According to PBEsol, monoclinic PdNi<sub>2</sub>Sb<sub>4</sub>(001) surface [C2/m] (5.3 Å slab) has a calculated bandgap of 0.00 eV.
At the PBEsol level, a substitutional iron impurity at the manganese site in rhombohedral MnS [R-3m] (1 out of 14) shows an a of 3.542 Å, a c of 8.560 Å, an avg. dopant–NN distance (6 neighbors) of 2.353 Å and a volumetric strain based on volume per atom of -2.656 %.
According to PBEsol, orthorhombic Ti<sub>5</sub>Ta<sub>3</sub>Si<sub>8</sub> [Pmm2] (remark: doubtful: it includes the strain energy of another functional's geometry) has a ΔH<sub>f</sub> of -0.50 eV/atom.
At the SevenNet-0 (machine-learned potential) level, neutral nitrogen at an interstitial site in Pt (relative to the pure elements, supercell of 27 atoms) shows a ΔE<sub>f</sub> of 1.88 eV.